According to GLLB-SC, Mo4SSeTe6 in Pm (+0.5% uniaxial strain along [010]) has a calculated E_gap of 0.57 eV.
At the HSE06@PBE level, orthorhombic SnGeSeTe in Pmn21 (+1% uniaxial deformation along [001]) shows a calculated E_gap of 0.61 eV.